Calculated properties

Task: estimate the GGA-PBEsol result for a neutral Br interstitial in TlGeSbBr6 [P312] (27-atom cell, from the pure elements).
Answer: formation energy E_f 0.59 eV

Task: estimate the MS0 result for In replacing Al in Cr4AlB6 MAB phase (1 out of 4).
Answer: density of states within about 0.4 eV of the Fermi energy 0.376 states/eV per atom

Task: estimate the DFT-LDA result for a MgAg2TiS4(100) slab [I-4] (14.1 Å thick film).
Answer: calculated Eg^dir 1.075 eV

Task: estimate the rev-vdW-DF2 result for P substituting for Ge in Zr3GeO8 [I-42m] (1 in 4).
Answer: total spin moment per cell 0.980 μ_B and largest single-site spin moment (m_max) 0.245 μ_B